DFT results

Crystal	Space group	Case	Theory	Remark	Result
monoclinic HfO$_{2}$	No. 14	interstitial fluorine atom, total spin moment of 2 μB in the +1 charge state and 1 μB in the 0 charge state, with a metastable structure in the +1 charge state	hybrid DFT (HSE06)	the same atoms are lower as another defect; the host also self-traps holes; such energies were too low in their lab check	vertical photoionization energy (hole release from charge +1) 1.56 eV
amorphous Ga-Zn oxide (Ga:Zn = 2:1)	-	Zn atom (neighbours O at 1.96, 1.99, 2.00, 2.08 and 2.19 Å; nearest metal Ga at 2.79 Å; 4.41 Å from the defect) at interstitial H (charge 0; as H on metal; nearest metals Zn at 1.7 Å, Zn at 1.8 Å, Zn at 2.1 Å, Ga at 3.3 Å and Ga at 3.5 Å)	LAK on r2SCAN geometries	a learned potential made the glass; the isotropic part lacks core polarization; this form is never the stable one in HSE06	isotropic ⁶⁷Zn hyperfine coupling -22.7 MHz; principal ⁶⁷Zn hyperfine value (smallest in size) -16.4 MHz; principal ⁶⁷Zn hyperfine value (middle in size) -18.2 MHz; principal ⁶⁷Zn hyperfine value (largest in size) -33.5 MHz
Ge3≡Ge• dangling bond near the GeO$_{2}$/Ge(001) interface	-	1.5 Å into the Ge from interface 2, total charge 0, reaction: Ge• + H2 → Ge-H + H	RPBE + transition-state theory with a kT/h prefactor	one path at one site in one model; the released atom ends up bonded, not free; the reactants have a lower arrangement; not checked against measurements	log10 of the zero-point-corrected forward rate per second (at 125 °C) 5.4; log10 of the zero-point-corrected forward rate per second (at 400 °C) 8.7
amorphous InGaZnO4 of low density (5.53 g/cm³)	-	O atom (bonded to 1 In, 1 Ga and 2 Zn; 3.15 Å from the defect) at an O vacancy holding one H (charge -1; as H on metal; the missing O was bonded to 2 In and 1 Ga; nearest metals In at 1.9 Å, Ga at 1.9 Å, In at 2.1 Å, Zn at 3.9 Å and Zn at 3.9 Å)	DFT (r2SCAN)	such values missed their lab check; a learned potential made the glass; metals trap two of the electrons, and in HSE06 such forms are almost never as stable as charge +1	quadrupole coupling C_Q of ¹⁷O -2.93 MHz; field-gradient asymmetry η 0.71